Calculated properties

When orthorhombic La3N2Se (Cmcm, No. 63) is calculated with r²SCAN, the per-atom electron population of the occupied Se(4p) states is 4.6 and the E_F-referenced center of mass of the occupied Se 4p partial DOS is -3.91 eV.
When Rb2AcNpO6 (Fm-3m) is calculated with r²SCAN, the per-atom electron population of the occupied Rb(4p) states is 5.9, the occupied Rb 4p band center relative to the valence band maximum is -9.43 eV, the per-atom electron population of the occupied Ac(6d) states is 1.1, the occupied Ac 6d band center relative to the valence band maximum is -2.41 eV, the per-atom electron population of the occupied Ac(5f) states is 0.5 and the occupied Ac 5f band center relative to the valence band maximum is -1.89 eV.
We ran r²SCAN on tetragonal Mg2RhIr2Zn5 (P4/mbm, No. 127) and found that its per-atom electron population of the occupied Rh(4d) states is 8.8, its E_F-referenced center of mass of the occupied Rh 4d partial DOS is -2.04 eV, its per-atom electron population of the occupied Ir(5d) states is 8.7, its E_F-referenced center of mass of the occupied Ir 5d partial DOS is -2.54 eV, its per-atom electron population of the occupied Zn(3d) states is 10 and its E_F-referenced center of mass of the occupied Zn 3d partial DOS is -7.43 eV.
When monoclinic K2Sr2NpO6 (C2/m, No. 12) is calculated with r2SCAN+U, the per-atom electron population of the occupied K(3p) states is 6.0, the occupied K 3p band center relative to the valence band maximum is -12.47 eV, the per-atom electron population of the occupied Np(6d) states is 1.7, the occupied Np 6d band center relative to the valence band maximum is -2.59 eV, the per-atom electron population of the occupied Np(5f) states is 3.5 and the occupied Np 5f band center relative to the valence band maximum is -1.04 eV.
We ran r²SCAN on ZrAuZnSn (Pmmm) and found that its per-atom electron population of the occupied Zr(4d) states is 3.5, its E_F-referenced center of mass of the occupied Zr 4d partial DOS is -2.29 eV, its per-atom electron population of the occupied Au(5d) states is 9.6, its E_F-referenced center of mass of the occupied Au 5d partial DOS is -5.00 eV, its per-atom electron population of the occupied Zn(3d) states is 10 and its E_F-referenced center of mass of the occupied Zn 3d partial DOS is -7.55 eV.
When orthorhombic Y3Cu (Cmcm, No. 63) is calculated with r²SCAN, the per-atom electron population of the occupied Y(4d) states is 2.1, the E_F-referenced center of mass of the occupied Y 4d partial DOS is -1.25 eV, the per-atom electron population of the occupied Cu(3d) states is 9.7 and the E_F-referenced center of mass of the occupied Cu 3d partial DOS is -3.40 eV.
We ran r2SCAN+rVV10 on orthorhombic KMnScTe3 (Cmcm, No. 63) and found that its per-atom electron population of the occupied Te(5s) states is 1.8, its occupied Te 5s band center relative to the valence band maximum is -10.54 eV, its per-atom electron population of the occupied Te(5p) states is 4.8 and its occupied Te 5p band center relative to the valence band maximum is -2.07 eV.
When orthorhombic ordered YGa0.75Al0.25 (Pmm2, No. 25) is calculated with r²SCAN, the per-atom electron population of the occupied Al(3p) states is 2.4 and the E_F-referenced center of mass of the occupied Al 3p partial DOS is -1.77 eV.
We ran r2SCAN+rVV10 on monoclinic Rb5Cr2S6 (C2/c, No. 15) and found that its per-atom electron population of the occupied Rb(4p) states is 6.0, its occupied Rb 4p band center relative to the valence band maximum is -11.44 eV, its per-atom electron population of the occupied Cr(3d) states is 4.8, its occupied Cr 3d band center relative to the valence band maximum is -2.88 eV, its per-atom electron population of the occupied S(3p) states is 5.0 and its occupied S 3p band center relative to the valence band maximum is -2.81 eV.
When tetragonal Ti3PdO (I4/mcm, No. 140) is calculated with r²SCAN, the per-atom electron population of the occupied Ti(3d) states is 2.8, the E_F-referenced center of mass of the occupied Ti 3d partial DOS is -1.88 eV, the per-atom electron population of the occupied Pd(4d) states is 9.2, the E_F-referenced center of mass of the occupied Pd 4d partial DOS is -3.90 eV, the per-atom electron population of the occupied O(2p) states is 4.9 and the E_F-referenced center of mass of the occupied O 2p partial DOS is -7.97 eV.
When orthorhombic PdAg (Pmmn, No. 59) is calculated with r²SCAN, the per-atom electron population of the occupied Pd(4d) states is 9.5, the E_F-referenced center of mass of the occupied Pd 4d partial DOS is -2.02 eV, the per-atom electron population of the occupied Ag(4d) states is 9.9 and the E_F-referenced center of mass of the occupied Ag 4d partial DOS is -4.35 eV.
When monoclinic LaCuSe2 (P2_1/c, No. 14) is calculated with r²SCAN, the per-atom electron population of the occupied La(5d) states is 1.8, the per-atom electron population of the occupied La(4f) states is 0.2, the occupied La 4f band center relative to the valence band maximum is -1.74 eV, the per-atom electron population of the occupied Cu(3d) states is 9.8, the occupied Cu 3d band center relative to the valence band maximum is -2.04 eV and the per-atom electron population of the occupied Se(4p) states is 4.7.
We ran r²SCAN on monoclinic Pd2Au3Sn2 (C2/m, No. 12) and found that its per-atom electron population of the occupied Sn(5p) states is 2.6 and its E_F-referenced center of mass of the occupied Sn 5p partial DOS is -3.94 eV.
We ran r2SCAN+rVV10 on TiTa2Te6 (C2/m) and found that its per-atom electron population of the occupied Te(5p) states is 4.3 and its E_F-referenced center of mass of the occupied Te 5p partial DOS is -3.10 eV.
We ran r²SCAN on cubic RhPtCuGa (F-43m, No. 216) and found that its per-atom electron population of the occupied Ga(4s) states is 1.2, its E_F-referenced center of mass of the occupied Ga 4s partial DOS is -7.48 eV, its per-atom electron population of the occupied Ga(4p) states is 2.3 and its E_F-referenced center of mass of the occupied Ga 4p partial DOS is -4.35 eV.
We ran r²SCAN on NiPdSi2 (Pmc21) and found that its per-atom electron population of the occupied Ni(3d) states is 8.9, its E_F-referenced center of mass of the occupied Ni 3d partial DOS is -3.04 eV, its per-atom electron population of the occupied Pd(4d) states is 9.2, its E_F-referenced center of mass of the occupied Pd 4d partial DOS is -4.68 eV, its per-atom electron population of the occupied Si(3p) states is 2.8 and its E_F-referenced center of mass of the occupied Si 3p partial DOS is -4.63 eV.
When rhombohedral K4AgU3S8 (R-3m, No. 166) is calculated with r2SCAN+rVV10, the per-atom electron population of the occupied K(3p) states is 6.0, the E_F-referenced center of mass of the occupied K 3p partial DOS is -14.63 eV, the per-atom electron population of the occupied Ag(4d) states is 9.9, the E_F-referenced center of mass of the occupied Ag 4d partial DOS is -3.67 eV, the per-atom electron population of the occupied U(6d) states is 2.3 and the per-atom electron population of the occupied U(5f) states is 2.9.
When orthorhombic SrIn3Ga2 (Immm, No. 71) is calculated with r²SCAN, the per-atom electron population of the occupied Ga(4p) states is 2.3 and the E_F-referenced center of mass of the occupied Ga 4p partial DOS is -3.13 eV.
When Mn2RhSe4 (Cm) is calculated with r²SCAN, the per-atom electron population of the occupied Mn(3d) states is 5.3, the E_F-referenced center of mass of the occupied Mn 3d partial DOS is -3.43 eV, the per-atom electron population of the occupied Rh(4d) states is 8.0, the E_F-referenced center of mass of the occupied Rh 4d partial DOS is -2.77 eV, the per-atom electron population of the occupied Se(4p) states is 4.6 and the E_F-referenced center of mass of the occupied Se 4p partial DOS is -3.55 eV.
When monoclinic Ag2Al2SnS6 (C2/m, No. 12) is calculated with r²SCAN, the per-atom electron population of the occupied Ag(4d) states is 9.8, the occupied Ag 4d band center relative to the valence band maximum is -2.96 eV, the per-atom electron population of the occupied Al(3p) states is 1.7, the per-atom electron population of the occupied Sn(5s) states is 1.1, the occupied Sn 5s band center relative to the valence band maximum is -7.66 eV and the per-atom electron population of the occupied Sn(5p) states is 2.0.
We ran r²SCAN on monoclinic IrSnP (P2_1/c, No. 14) and found that its per-atom electron population of the occupied P(3p) states is 3.4 and its E_F-referenced center of mass of the occupied P 3p partial DOS is -4.15 eV.
We ran r²SCAN on AgPdO3 (Cmmm) and found that its per-atom electron population of the occupied Ag(4d) states is 9.4, its E_F-referenced center of mass of the occupied Ag 4d partial DOS is -3.79 eV, its per-atom electron population of the occupied Pd(4d) states is 7.9, its E_F-referenced center of mass of the occupied Pd 4d partial DOS is -4.39 eV, its per-atom electron population of the occupied O(2p) states is 4.8 and its E_F-referenced center of mass of the occupied O 2p partial DOS is -4.14 eV.
We ran r2SCAN+rVV10 on triclinic AgTeSe (P1, No. 1) and found that its per-atom electron population of the occupied Se(4p) states is 4.6 and its occupied Se 4p band center relative to the valence band maximum is -2.80 eV.
We ran r²SCAN on tetragonal Sr2Pt4Ge3Bi (P-4m2, No. 115) and found that its per-atom electron population of the occupied Pt(5d) states is 9.1, its E_F-referenced center of mass of the occupied Pt 5d partial DOS is -3.55 eV, its per-atom electron population of the occupied Ge(4s) states is 1.6, its E_F-referenced center of mass of the occupied Ge 4s partial DOS is -8.94 eV, its per-atom electron population of the occupied Ge(4p) states is 3.0 and its E_F-referenced center of mass of the occupied Ge 4p partial DOS is -3.71 eV.